Computed values

TlGaSeTe in Fmmm, uniaxially strained by -0.8% along [100] by PW91 -> calculated minimum direct energy gap 0.326 eV
TaMoN2 in P-3m1, -0.8% biaxial strain in the (10-10) plane by GGA-PBEsol -> cell volume per atom 10 Å3/atom